Q: What does DD-PBE0 on HSE06 geometries give for Nb on the Hf site paired with a vacant O site in baddeleyite-type hafnium oxide (charge -2, spin 1/2, on the O site with 4 Hf at a mean 2.20 Å, about C1 symmetry, nucleus: Hf with 6 O at 2.07 to 2.26 Å, 3.14 Å from the atom with the most spin)?
A: The spin density integrated over the atom's Voronoi cell is 0.003 electrons.

Task: estimate the r2SCAN on HSE06 geometries result for Pt on the Si site in 3C-silicon carbide (space group F-43m) (3C polytype, charge 0, spin 1, about Cs symmetry, nucleus: C with 3 Si at 1.84 to 1.88 Å and 1 Pt at 2.05 Å, 2.05 Å from the atom with the most spin) (remark: the ground state is unsure).
Answer: spin density integrated over the atom's Voronoi cell 0.207 electrons